Q: What does revPBE give for cubic LaTiO₃ [No. 221]?
A: The ΔEf is -2.99 eV atom⁻¹.

Q: What does DFT (LDA) give for Zr₂TiSnS₈ [No. 10]?
A: The D(E) averaged from about 0.4 eV below to about 0.4 eV above EF is 0.152 states/eV per atom, the modulus of rigidity (Hill average) is 29.00 GPa and the Young's modulus E in the Hill approximation is 72.07 GPa.

Task: estimate the DFT-PBE result for In₃GaSe₄ [No. 121] (on the lattice of In3GaTe4).
Answer: lowest zone-center optical phonon frequency (negative if imaginary) -39.31 cm^-1

Q: What does PET-MAD-S 1.6 (machine-learned potential) give for LaCuOSe [P4/nmm] (+3% biaxial strain in the (001) plane, other dimensions held)?
A: The strain energy Es is 18.74 meV atom⁻¹ and the average in-plane stress (tensile positive) is 5.176 GPa.

Q: What does DFT-PBEsol give for NiZnSn₂ [No. 164] (-1.5% biaxial strain in the (11-20) plane)?
A: The D(E) averaged from about 0.2 eV below to about 0.2 eV above EF is 0.374 states/eV per atom, the average band velocity magnitude at EF is 9.101 10⁵ m/s, the strain energy Es is 3.878 meV atom⁻¹ and the average in-plane stress (tensile positive) is -2.217 GPa.

Q: What does DFT-PBE give for Mg₃ZnO₄ [No. 123]?
A: The B0 is 154 GPa.

Q: What does DFT-r2SCAN give for CdZnO₂ [No. 8] (+1.12% shear strain between [010] and [100])?
A: The strain energy Es is 0.115 meV atom⁻¹ and the τ_shear is 0.246 GPa.

Task: estimate the DFT (LDA) result for Ni2CoPd [P-6m2].
Answer: magnetic moment 0.83 μB/atom

Task: estimate the DFT-r2SCAN result for a 2D slab of SnPtS₄ (+3% uniaxial strain along a shortest lattice vector, other dimensions held).
Answer: CBM effective mass 0.54 m_0

Task: estimate the DFT-PBE result for SnSi₂O₆ [No. 21] (at 2.5 GPa).
Answer: cell volume per atom 16.1 Å³ per atom

Task: estimate the DFT-PBEsol result for NbP [I41md] (-1% biaxial strain in the (001) plane).
Answer: strain energy Es 3.533 meV atom⁻¹ and average in-plane stress (tensile positive) -3.773 GPa

Q: What does PET-MAD-S 1.6 (machine-learned potential) give for MgNbMo₂ [No. 10]?
A: The cell volume per atom is 16.8 Å³ per atom.

Q: What does LAK give for Sr2TiRuO6 [I4/m] (-0.8% biaxial strain in the (001) plane)?
A: The magnetic moment is 0.20 μB/atom.

Task: estimate the DFT-PBEsol result for a 2D slab of CaCuCl₄.
Answer: mean distance to the closest neighbouring atom 2.440 Å, thickness between the outermost atoms 2.753 Å, a-axis lattice constant 3.817 Å, b 6.401 Å and ⟨dNN⟩ (Cu site, 6-fold coordination) 2.454 Å

Task: estimate the PET-MAD-S 1.6 (machine-learned potential) result for In₄PAsSb₂ [No. 156].
Answer: cell volume per atom 30.9 Å³ per atom

Q: What does DFT-r2SCAN give for Sr₃PCl₃ [No. 221]?
A: The calculated minimum direct energy gap is 1.931 eV.

Task: estimate the DFT-PBE result for orthorhombic perovskite LaInO₃ (+2% biaxial strain in the (001) plane, other dimensions held).
Answer: strain energy Es 9.862 meV atom⁻¹ and average in-plane stress (tensile positive) 5.537 GPa

Task: estimate the PBE+U result for Cs2Co2Ga2O7 [C2/m].
Answer: maximum site-projected spin moment 2.920 μB

Q: What does DFT-r2SCAN give for BeCd₄Zn₃Te₈ [No. 6] (remark: doubtful: it includes the strain energy of another functional's geometry)?
A: The ΔEf is -0.50 eV atom⁻¹.

Task: estimate the PBE0@PBE result for YLuO3 [P63/mmc] (-2.4% uniaxial strain along [0001]).
Answer: calculated minimum direct energy gap 5.759 eV

Task: estimate the DFT-PBEsol result for W₃MoGeSi₇ [No. 107] (remark: doubtful: it includes the strain energy of another functional's geometry).
Answer: ΔEf -0.42 eV atom⁻¹

Q: What does PBE+D3(BJ) give for 1T-PtSe₂ (-0.75% biaxial strain in the (0001) plane)?
A: The lattice strain perpendicular to the (0001) planes is 1.038 %.

Task: estimate the rVV10 result for CdCl2-type CoCl2 [R-3m].
Answer: maximum site-projected spin moment 2.505 μB
Measurements on CoCl2 (R-3m) find an ordered moment of 3.1 μB (rhombohedral, for Co, neutron diffraction).

Task: estimate the LAK result for CaIn2Se4 [I-42m] (remark: doubtful: it includes the strain energy of another functional's geometry).
Answer: ΔEf -1.09 eV atom⁻¹